Simulation summary

LAK on r²SCAN geometries gives Ce-doped ZnO (P63mc, 2.08% of Zn sites substituted, 8.8×10²⁰ cm⁻³) (supercell with periodic neutral dopants, lattice constants from r2SCAN for the undoped host, m site, no spin-orbit) (remark: not checked against measurements; another form is close in energy, and other methods may prefer it; the relaxation didn't fully converge) a mean energy of the second-lowest majority-spin Ce f level in the conduction band (above the valence band edge) of 3.75 eV, a bottom of the second-lowest majority-spin Ce f level in the conduction band (above the valence band edge) of 3.62 eV, a top of the second-lowest majority-spin Ce f level in the conduction band (above the valence band edge) of 3.85 eV, a filling of the second-lowest majority-spin Ce f level in the conduction band of 0.0 % and a share on Ce of the second-lowest majority-spin Ce f level in the conduction band of 88 %.
r2SCAN gives cerium-doped Ga$_2$O$_3$ in the α (R-3c) phase (Ce on 6.25% of Ga sites, 2.6×10²¹ Ce atoms per cm³) (neutral dopants arranged periodically, fixed undoped r2SCAN cell, without spin-orbit interaction) (remark: not checked against measurements; dopant states pin the Fermi level, so the carrier count is an estimate) a mean energy of the second-lowest majority-spin Ce f level in the conduction band (above the valence band edge) of 5.75 eV, a bottom of the second-lowest majority-spin Ce f level in the conduction band (above the valence band edge) of 5.19 eV, a top of the second-lowest majority-spin Ce f level in the conduction band (above the valence band edge) of 6.09 eV, a filling of the second-lowest majority-spin Ce f level in the conduction band of 0.0 % and a share on Ce of the second-lowest majority-spin Ce f level in the conduction band of 92 %.